Computed values

ZrS (P4/nmm), W substituting for Zr, 1 in 16 / GFN1-xTB (tight binding) / average DOS within approximately ±0.4 eV of the Fermi level 2.032 states/eV per atom
TaTi9Rh6 (Cm), far pair / r²SCAN / average DOS within approximately ±0.4 eV of the Fermi level 0.807 states/eV per atom / pair binding energy (negative = bound) -0.664 eV